DFT results

ordered Cs₀.₅Na₂.₅Bi (No. 156) / r2SCAN meta-GGA / lattice parameter along the a axis: 5.467 Å / unit-cell parameter c: 11.56 Å / density: 3.694 g/cm³ / average nearest-neighbor distance ⟨dNN⟩: 3.256 Å
Zr2CoSi2 (C2/m), -1% uniaxial strain along [100] / DFT (PBEsol) / density of states N(E) averaged over approximately EF ± 0.2 eV: 0.694 states/eV per atom / strain-induced change in total energy: 0.978 meV/atom / longitudinal stress in uniaxial tension (+) or compression (−): -2.197 GPa
Na₂LiAs (No. 194) / WC (remark: doubtful: it includes the strain energy of another functional's geometry) / formation energy from the elements: -0.5 eV per atom
Ba₂MgIn₃ (No. 8), under biaxial strain of -1.5% in the (001) plane / HSE06 hybrid DFT / density of states N(E) averaged over approximately EF ± 0.2 eV: 0.406 states/eV per atom / strain-induced change in total energy: 3.504 meV/atom / mean in-plane stress σ∥ (positive = tensile): -1.147 GPa
RuPt₇ (No. 225) / optB88-vdW / density of states N(E) averaged over approximately EF ± 0.2 eV: 1.627 states/eV per atom
ZnAlPS (No. 160) / DFT (PBEsol) / elastic tensor component C13: 45.94 GPa / elastic tensor component C33: 156.3 GPa / elastic tensor component C44: 35.76 GPa / Poisson's ratio (Voigt–Reuss–Hill average): 0.287 / longitudinal sound velocity vl (polycrystalline): 6.455 km s⁻¹ / polycrystalline transverse sound velocity: 3.528 km s⁻¹
ScRh₂Ag (No. 123) / r2SCAN meta-GGA / density: 9.516 g/cm³ / average nearest-neighbor distance ⟨dNN⟩: 2.780 Å / lattice parameter along the a axis: 4.058 Å / unit-cell parameter c: 3.800 Å / ⟨dNN⟩ (Ag site, 12-fold coordination): 2.810 Å
CuAsS (No. 164), under biaxial strain of -2.4% in the (101̄0) plane / MACE-MPA-0 (machine-learned potential) (remark: without LO-TO splitting) / highest optical phonon frequency at Γ: 323 cm-1
CaCu₂SiS₄ (No. 121) / r2SCANh / mean atomic volume: 20 Å3/atom
Sc₂Au₂C (No. 166) / r2SCAN+D3(BJ)+SOC / density of states N(E) averaged over approximately EF ± 0.2 eV: 0.214 states/eV per atom
Rb₂AcYTe₃S (No. 6) / r2SCAN meta-GGA / density: 4.875 g/cm³ / average nearest-neighbor distance ⟨dNN⟩: 3.158 Å / lattice parameter along the a axis: 7.964 Å / lattice parameter b: 4.575 Å / unit-cell parameter c: 8.777 Å / conventional unit cell angle β: 106.2 °
NbTaW (No. 74) / r2SCAN meta-GGA / formation energy from the elements: 0.0 eV per atom